DFT results

Formula & Space group & System & Functional & Remark & Result \\
\hline
fluorinated bixbyite In2O3(111), with 10.1 F per nm² & - & recoil ejection of F from the surface, one trajectory with 5.52 eV imparted along the outward normal to F lying 0.39 Å below the uppermost atom and held to the surface by 2 F-In bonds, 1.78 nm² surface cell at 0 K & r2SCAN molecular dynamics & - & potential energy change ΔV at 7.39 fs along the trajectory 0.88 eV; potential energy change ΔV at 15.84 fs along the trajectory 2.24 eV; potential energy change ΔV at 24.3 fs along the trajectory 3.16 eV; potential energy change ΔV at 36.74 fs along the trajectory 3.83 eV; potential energy change ΔV at 51.71 fs along the trajectory 4.11 eV; potential energy change ΔV at 68.7 fs along the trajectory 4.16 eV \\
MoN & Pnma & vacancy-assisted Be migration, substituting for Mo, with an Mo vacancy partner, cell setting b < c < a, rich conditions bounded by the elemental phases or by spontaneous vacancy formation, other compounds neglected & RPBE on r2SCAN geometries & the same calculation in r2SCAN missed its lab check; the perfect host can distort, which makes this less sure; a structure wasn't relaxed in its final electronic state; diffusion in real samples may be far faster & Mo-rich activation energy for diffusion via equilibrium vacancies 2.39 eV; N-rich activation energy for diffusion via equilibrium vacancies 1.95 eV \\
wet-etch step in which aqueous NH$_{2}$O⁻ breaks the Ge-H bond of SiGe (modeled as the cluster GeH$_{2}$(SiH$_{3}$)-H) & - & 3 added explicit waters, c(etchant) = 1 mol/L, along the associative path & ωB97M-V/SMD//B3LYP-D4 & this method missed its lab check & G(reactant complex) − G(separated reactants) at 25 °C 29.2 kJ mol⁻¹; Gibbs free energy change for forming the intermediate adduct from the separated reactants at 25 °C 79.2 kJ mol⁻¹; Gibbs free energy of TS2 (Ge–H bond cleavage with H transfer) relative to the separated reactants at 25 °C 122.8 kJ mol⁻¹; Gibbs energy ΔG of the post-reactive complex relative to the reactants at infinite separation (25 °C) 21.6 kJ mol⁻¹ \\
m-ZrO$_{2}$(010) with TiN(001) top and bottom electrodes and 5.5 additional O atoms per nm² & - & O atom (bonded to 1 B at 1.35 Å, 1 Zr at 1.97 Å and 1 Ti at 2.13 Å; bonded to the added B; 1.7 Å into the monoclinic ZrO2(010) from the electrode's outer plane) at interstitial B (1.2 Å outside the electrode's outer plane) in a stack & PBEsol ΔSCF on r2SCAN geometries & atoms' shifts narrowly missed their lab check; one small model of the interface; includes a wider rearrangement of the stack & change in the same atom's O 1s binding energy on introducing the defect 1.64 eV; contribution of initial-state effects to the oxygen 1s XPS shift compared with the same atom without the defect 0.76 eV; screening part of the defect-induced O 1s core-level shift (same atom, with vs. without the defect) 0.88 eV \\
amorphous In-Ga oxide (In:Ga = 3:1) & - & In atom (with a share of the trapped electrons; neighbours O at 2.12, 2.14, 2.17, 2.23 and 2.24 Å; nearest metal In at 2.95 Å; 2.17 Å from the defect) at an O vacancy with one H 2.6 Å away (charge -1; as H on metal; the missing O was bonded to 3 In; the metals nearest to the vacant site are In at 1.6 Å, In at 2.2 Å, In at 2.5 Å, In at 2.8 Å and Ga at 3.0 Å) & LAK ΔSCF on r2SCAN geometries & not checked against measurements; a learned potential made the glass; it may ionize in a larger cell; metals trap two of the electrons, and in HSE06 such forms are almost never as stable as charge +1; without the cell's charged background, about 0.2 eV higher per unit of positive charge & ΔBE(In 3d) relative to the In mean in the defect-free film -0.44 eV \\
amorphous multicomponent oxide with In, Ga and Zn cations in a mole ratio of 10:1:1 & - & In atom (neighbours O at 2.09, 2.12, 2.12, 2.13, 2.25 and 2.46 Å; nearest metal In at 3.10 Å; 2.59 Å from the defect) at interstitial H (charge +1; as a hydroxyl; nearest metals In at 2.5 Å, In at 2.6 Å, In at 2.6 Å, In at 2.8 Å and In at 3.1 Å) & LAK ΔSCF on r2SCAN geometries & not checked against measurements; a learned potential made the glass; includes a lasting rearrangement of the glass; without the cell's charged background, about 0.2 eV higher per unit of positive charge & ΔBE(In 3d) relative to the In mean in the defect-free film -0.10 eV \\
InP & - & Cd$_{\mathrm{In}}$-H$_{\mathrm{i}}$ associate, charge 0, C3v symmetry, local vibrational mode: the 3rd highest of 3 found about its light atoms, mostly of atoms other than the defect's H, in a phonon gap & r2SCAN meta-GGA & its lab check passed, but had no case like this & vibrational frequency in the harmonic approximation 225 cm-1; ω$_{harm}$ (64-site cell, 1 k-point) 228 cm-1; wavenumber ν̃ in the harmonic approximation for ²H on the defect's H site 223 cm-1 \\
amorphous InGaZnO$_{4}$ slab bearing 6.9 OH per square nanometer of surface & - & band of the O-H stretch of hydrogen-bonded OH bonded to Ga and In (the lower in wavenumber of 2 such; one mode per cell) at the reacting site after the step O-H* + O-WF5* → (O)2WF4* + HF (earlier: WF6 binds at O-H and loses F as HF), 1.2 nm² surface cell & DFT (PBEsol) & not checked against measurements; one small patch, and a learned potential made the glass; the product may have lower forms; rough, from few k-points & total in-plane IR intensity per cell (both components added) 2900 km/mol \\
Ce-doped Zn$_{2}$SnO$_{4}$ (P$_{4122}$), 25% Ce_Sn, 3.1×10²¹ cm⁻³ & - & periodically repeated neutral dopants, lattice constants fixed at the undoped r2SCAN values, no SOC & r2SCAN meta-GGA & not checked against measurements & ΔE$_{VBM}$ (doped minus undoped, host cores aligned) 0.002 eV; retained spectral weight at the valence band maximum (VBM) 93 %; cerium character of the valence band edge 0.9 %; energy shift of the bottom of the conduction band on doping, with the cores of the host atoms lined up 0.339 eV; retained spectral weight at the conduction band minimum (CBM) 74 %; Ce contribution to the conduction band minimum 7.5 % \\
transition state for the protolysis reaction ScBr$_{3}$ + CH$_{3}$C(O)OH → Sc(CH$_{3}$C(O)O)Br$_{2}$ + HBr in the gas phase & - & along the singlet reaction coordinate & ωB97X-D3(BJ) & - & forming H–Br bond length 1.54 angstrom; Mayer bond order (MBO) of the H–Br bond being formed 0.72 \\
CH$_{3}$CH$_{2}$OH* → CH$_{3}$CH$_{2}$O* + H* step on rhodium(111) carrying 2.5 preadsorbed N,N'-dimethylacetamidinate (Me-amd) ligands per nm² & - & 1.57 nm² cell, Me-amd: N,N'-dimethylacetamidinate & harmonic transition-state theory on optB88-vdW//rev-vdW-DF2 & the same calculation in rev-vdW-DF2 missed its lab check on clean surfaces' barriers & log10 of the forward rate constant in s⁻¹ at 200 °C 5.8; log10 of the forward rate constant in s⁻¹ at 300 °C 6.9; log10 of the forward rate constant in s⁻¹ at 400 °C 7.6; log10 k$_{b}$ (s⁻¹ per site, unit coverages) at 300 °C 6.6 \\
P-4m2 phase of GaAlAs$_{2}$ in which silicon substitutes for 12.5% of the gallium atoms (1.4×10²¹ dopants per cm³) & - & ordered alloy, periodically repeated neutral dopants, lattice constants fixed at the undoped r2SCAN values, no SOC & HSE06 on r2SCAN geometries & this method missed its lab check & theoretical energy gap change due to doping, between the band edges of host character -0.124 eV \\